| formula | space group | case | theory | remark | result | experimental value |
|---|---|---|---|---|---|---|
| In2Al2BAs5 | Cm | (010) surface, 7.9 Å film | GGA-PBEsol | - | average nearest-neighbor distance 2.329 Å; z_max − z_min of the slab's atomic positions 6.987 Å; minimum nearest-neighbour distance 2.042 Å | - |
| Co2I3Cl | - | sheet | optB86b-vdW | doubtful | work function Φ 5.75 eV | - |
| Sb2S3 | R-3m | - | PBE+D3(BJ) | - | lattice parameter a 3.876 Å; c lattice constant 27.11 Å; ρ_calc 4.797 g cm⁻³; average nearest-neighbor distance 2.703 Å; mean interlayer spacing ⟨d⟩ 9.038 Å | Sb2S3 (Pnma): density 4.64 g/cm³ (288 to 298 K) |
| SnPtS₄ | C2/m, no. 12 | freestanding sheet, 1L | HSE06@PBE | - | theoretical E_g 2.06 eV | - |
| NbReSi | P31m, no. 157 | neutral Re-on-Si antisite (6-fold site), supercell size: 27 atoms | optB88-vdW | - | density of states within about 0.4 eV of the Fermi energy 0.581 states/eV per atom | - |
| MgZnO₂ | P3m1, no. 156 | - | SevenNet-0+D3(BJ) (machine-learned potential) | - | formation energy -2.11 eV per atom | - |
| W2MoS5Se | - | neutral S vacancy (site 3 of 5) in a sheet, 27-atom cell | HSE06@PBE | doubtful | VBM depth below vacuum 5.77 eV | - |
| Hf₄Al₂CN | P3̄m1, no. 164 | neutral Hf-site vacancy (next to 3 N), supercell size: 32 atoms | GGA-PBEsol | - | density of states within about 0.4 eV of the Fermi energy 0.346 states/eV per atom | - |
| As₄S₃Se₃ | Cm, no. 8 | - | PBEsol+D3(BJ) | doubtful | electron effective mass m* 0.16 mₑ | - |
| HfSe₂ | - | P dopant on a Se site in a sheet, 12.5% P substitution | GGA-PBEsol | - | thickness between the outermost atoms 3.401 Å; average of the 3 shortest interatomic distances from the doping site 2.479 Å; per-atom area change ΔA/A_0 4.066 % | - |
| Tc(001) slab | Fm3̄m, no. 225 | 3.9 Å thick film | GGA-PBE | - | average nearest-neighbor distance 2.482 Å; z_max − z_min of the slab's atomic positions 1.555 Å; minimum nearest-neighbour distance 2.482 Å | - |
| BaSr4O5 | Immm | - | GGA-PBEsol | - | lattice parameter a 3.668 Å; cell parameter along the b axis 5.215 Å; c lattice constant 18.45 Å; ρ_calc 5.343 g cm⁻³; average nearest-neighbor distance 2.545 Å; minimum nearest-neighbour distance 2.520 Å | - |